Simulation summary

Task: estimate the rev-vdW-DF2 result for the CaMgY2(110) surface (space group P4/mmm) (10.6 Å film).
Answer: work function φ 3.2 eV

Q: What does HSE06 give for the Nb5WMo4(101) surface (space group P4/mmm) (6.3 Å film)?
A: The work function φ is 3.7 eV.

Task: estimate the r2SCAN result for the Sr6GeN2(110) surface (space group C2/m) (9.5 Å film).
Answer: work function φ 2.5 eV

Q: What does LDA give for a (110) thin film of Rh4Pt5 (about 12 Å thick ({100} on the underlying cubic axes), with Ir for the outermost Pt)?
A: The work function φ is 5.6 eV.

Task: estimate the PBEsol result for the ScNbSi(100) surface (space group P4/nmm) (9.6 Å film).
Answer: work function φ 3.8 eV

Q: What does PBEsol give for a (110) thin film of MnBiO4 (about 8 Å thick (on the ordered crystal's own axes), with Se for the outermost O)?
A: The work function φ is 5.2 eV.

Task: estimate the HSE06 result for the YSc2Al6(10-10) surface (space group P6/mmm) (13.4 Å film).
Answer: work function φ 4.5 eV

Q: What does PBEsol give for the MnNiCu2(100) surface (space group I-4m2) (3.6 Å film)?
A: The work function φ is 4.5 eV.